Crystal  System  Theory  Remark  Elastic constant C<sub>44</sub> [GPa]  Elastic constant C<sub>55</sub> [GPa]  Elastic constant C<sub>66</sub> [GPa]
polar orthorhombic (Pca21) Hf0.5Zr0.5O2 with Sc on 12.5% of the cation sites and compensating vacancies on 3.12% of the O sites  stress-free, one quasi-random Hf14Zr14Sc4O62 cell, single domain, axis 1 the long one and 3 along the polarization as counted from fluorite  LDA  not checked against measurements; the polar phase is strongly distorted  67  57  92
polar Pca2₁ Hf<sub>0.5</sub>Zr<sub>0.5</sub>O<sub>2</sub> containing Sr on 3.12% of cation sites together with compensating O-site vacancies on 1.56% of O sites  single-domain (111) epitaxial film at -2% in-plane biaxial strain, single Zr<sub>16</sub>Hf<sub>15</sub>SrO<sub>63</sub> SQS, 1 ∥ long axis, 3 ∥ polarization defined relative to the fluorite phase  r2SCAN+rVV10  not checked against measurements  92  95  127
polar orthorhombic (Pca21) HfO2 with Pb on 3.12% of the cation sites and compensating vacancies on 1.56% of the O sites  stress-free, one quasi-random Hf31PbO63 cell, single domain, axis 1 the long one and 3 along the polarization as counted from fluorite  r2SCAN+rVV10  not checked against measurements  95  93  128
polar orthorhombic (Pca21) HfO2 with Ti on 6.25% of the cation sites  (001) film at 0% biaxial strain, one quasi-random Hf30Ti2O64 cell, single domain, axis 1 the long one and 3 along the polarization as counted from fluorite  r²SCAN  not checked against measurements  93  81  130
polar orthorhombic (Pca21) Hf0.5Zr0.5O2 with Ga on 12.5% of the cation sites and compensating vacancies on 3.12% of the O sites  stress-free, one quasi-random Hf14Zr14Ga4O62 cell, single domain, axis 1 the long one and 3 along the polarization as counted from fluorite  r2SCAN+rVV10  not checked against measurements  72  57  84
polar Pca2₁ Hf<sub>0.5</sub>Zr<sub>0.5</sub>O<sub>2</sub> containing Ca on 3.12% of cation sites together with compensating O-site vacancies on 1.56% of O sites  single-domain (111) epitaxial film at -3% in-plane biaxial strain, single Zr<sub>16</sub>Hf<sub>15</sub>CaO<sub>63</sub> SQS, 1 ∥ long axis, 3 ∥ polarization defined relative to the fluorite phase  r²SCAN  not checked against measurements  86  84  120
polar orthorhombic (Pca21) ZrO2 with La on 6.25% of the cation sites and compensating vacancies on 1.56% of the O sites  (111) film at +1% biaxial strain, one quasi-random Zr30La2O63 cell, single domain, axis 1 the long one and 3 along the polarization as counted from fluorite  r²SCAN  not checked against measurements  76  61  93
polar orthorhombic (Pca21) ZrO2 with Al on 6.25% of the cation sites and compensating vacancies on 1.56% of the O sites  (001) film at -1% biaxial strain, one quasi-random Zr30Al2O63 cell, single domain, axis 1 the long one and 3 along the polarization as counted from fluorite  r²SCAN  not checked against measurements  67  52  96
Ti-doped polar orthorhombic Hf<sub>0.5</sub>Zr<sub>0.5</sub>O<sub>2</sub> (Pca2₁) with Ti on 6.25% of cation sites  single-domain (111) epitaxial film at +2% in-plane biaxial strain, single Hf<sub>15</sub>Zr<sub>15</sub>Ti<sub>2</sub>O<sub>64</sub> SQS, 1 ∥ long axis, 3 ∥ polarization defined relative to the fluorite phase  LDA  not checked against measurements  81  64  115
polar Pca2₁ Hf<sub>0.5</sub>Zr<sub>0.5</sub>O<sub>2</sub> containing Ho on 6.25% of cation sites together with compensating O-site vacancies on 1.56% of O sites  zero external stress, one Hf<sub>15</sub>Zr<sub>15</sub>Ho<sub>2</sub>O<sub>63</sub> SQS supercell, one domain, index 1 for the long axis and 3 for the polar axis, pointing along P relative to fluorite  PBEsol  not checked against measurements  81  77  112
polar Pca2₁ ZrO<sub>2</sub> containing Sc on 6.25% of cation sites together with compensating O-site vacancies on 1.56% of O sites  single-domain (111) epitaxial film at -2% in-plane biaxial strain, single Zr<sub>30</sub>Sc<sub>2</sub>O<sub>63</sub> SQS, 1 ∥ long axis, 3 ∥ polarization defined relative to the fluorite phase  r2SCAN+rVV10  not checked against measurements  84  90  123
polar orthorhombic (Pca21) ZrO2 with Yb on 6.25% of the cation sites and compensating vacancies on 1.56% of the O sites  stress-free, one quasi-random Zr30Yb2O63 cell, single domain, axis 1 the long one and 3 along the polarization as counted from fluorite  r²SCAN  not checked against measurements  80  73  108